First-principles data

Q: What does finite-field PBEsol give for those unreacted O-H bonds that were held in place (18 per cell) around the step O-H* + SiH2Cl2 → O-SiH2Cl* + HCl on hydroxylated α-Al₂O₃(0001) surface with 15.3 bridging OH groups per nm² (supercell cross-section 1.4 nm²) (remark: not checked against measurements; each bond is taken as a local mode)?
A: The total integrated IR intensity of their stretching bands before the step (out-of-plane polarization) is 96 km/mol.

Q: What does finite-field PBEsol give for those unreacted Si-H bonds that were held in place (14 per cell) around the step Cl* + H* → HCl(g) (with one atom from each of two neighbouring top atoms that aren't dimerised (GeH-Cl and GeH-H); each site atom also has an outer H) on otherwise H-covered Si(001)-2×1 (2.4 nm² cell) (remark: not checked against measurements; the product may have lower forms; each bond is taken as a local mode)?
A: The total integrated IR intensity of their stretching bands after the step (out-of-plane polarization) is 185 km/mol.

Task: estimate the finite-field PBEsol result for those unreacted O-H bonds that were held in place (5 per cell) around the step O-HfCl3* + H2S → O-HfCl2(SH)* + HCl (earlier: HfCl4 binds at O-H and loses Cl as HCl) on α-cristobalite SiO₂(101) slab bearing 4.9 single silanols (≡Si-OH) per square nanometer of surface (supercell cross-section 1.6 nm²) (remark: not checked against measurements; the product may have lower forms; each bond is taken as a local mode).
Answer: total integrated IR intensity of their stretching bands after the step (out-of-plane polarization) 156 km/mol